First-principles data

B2GP-PLYP-D3(BJ)//ωB97X-D3(BJ) predicts that the gas-phase ion-pair formation e⁻ + Ta(NH2) → Ta⁺ + NH2⁻ + e⁻ (remark: not checked against measurements; spin-contaminated; an atom's spin-orbit lowering may be too small) has a thermodynamic threshold energy at 0 K of 10.87 eV.
B2GP-PLYP-D3(BJ)//ωB97X-D3(BJ) gives the ionizing collision of an electron with a free FeBr molecule yielding Fe + Br⁺ + 2e (remark: not checked against measurements; includes a large, rough spin-orbit shift; a ground state's spin is unsure) a thermodynamic threshold energy at 0 K of 14.48 eV.
ωB97M-V//ωB97X-D3(BJ) gives the gas-phase dissociative ionization e⁻ + SiI2 → SiI⁺ + I + 2 e⁻ (remark: not checked against measurements) a thermodynamic threshold energy at 0 K of 9.90 eV.
CCSD(T)//ωB97X-D3(BJ) gives dissociative ionization of gas-phase HfCl3(OSiH3) by electron impact to give HfCl2(OSiH3)⁺ + Cl + 2e⁻ (remark: not checked against measurements) a thermodynamic threshold energy at 0 K of 12.56 eV.